{"compound": "Ti(CH3C(CH2)CH3)(CH3)Cl2 adsorbed on Al-terminated Al3Ti(110)", "method": "rev-vdW-DF2", "shortest bond from adsorbate Ti to surface Ti [Å]": 2.71, "shortest bond from adsorbate Ti to surface Al [Å]": 2.71, "shortest bond from adsorbate C to surface Al [Å]": 2.09, "shortest bond from adsorbate Cl to surface Al [Å]": 2.35, "longest Ti-C bond length within the adsorbate [Å]": 2.43, "longest C-C bond length within the adsorbate [Å]": 1.55}
{"compound": "TiF₃ adsorbed on C54-TiSi₂(111) with Si termination", "method": "rev-vdW-DF2", "shortest bond from adsorbate Ti to surface Ti [Å]": 2.88, "shortest bond from adsorbate Ti to surface Si [Å]": 3.00, "Ti-F bond length within the adsorbate [Å]": 1.78}